DFT results

Within DFT-PBE, a neutral missing Nb atom (v_Nb) (site 1 of 2) in N6 Nb2 Ta3 Ti1 (space group Pm) (24-atom supercell) (remark: doubtful: the average over energy may be far from the value at the Fermi level itself, and can even change the other way) is found to have a density of electronic states g(E) within roughly 0.4 eV on either side of the Fermi level of 0.310 states/eV per atom.
Within DFT-PBE, a (0001)-oriented beta-Ge3N4 surface (film 4.7 angstroms in thickness) is found to have a calculated direct gap E_g,dir of 0.335 eV.
Within PBE+D3(BJ), an isolated sheet of O2 W1 (space group R3m) (1 monolayer) is found to have an ionization energy of 6.4 eV.
Within DFT (r2SCAN), neutral interstitial Sc (Sc_i) in Sc1 Te1 (space group P6_3/mmc) (Te-rich limit, 32-atom supercell) is found to have a defect formation enthalpy ΔH_f of 5.1 eV.
Within DFT-PBE, a Sb dopant on a Ge site (Sb_Ge) in ordered TiSi0.75Ge0.25 (space group Fmmm) (on 1 of 4 sublattice sites) is found to have a substitution energy E_sub of 0.9 eV.
a (100)-oriented Cd2 Pb1 S3 surface (space group Imm2) (film 4.2 angstroms in thickness) was studied in DFT-PBE, where its calculated direct gap E_g,dir equals 2.558 eV.
Within PBE+D3, a (100)-oriented ordered In0.6Al0.4As surface (space group Imm2) (film 8.4 angstroms in thickness) (remark: doubtful: it includes the strain energy of another functional's geometry) is found to have an E_surf of 0.7 J m⁻².
Ti1 W1 (space group P2_1/m) was studied in EAM (force field), where its volume equals 17 A^3/atom.